1. InGa<sub>2</sub>Zn in R-3m: PBEsol volume per atom 19.2 Å³ per atom
2. LuScCu2O2Te2 in P4mm: SevenNet-l3i5 (machine-learned potential) volume per atom 17.9 Å³ per atom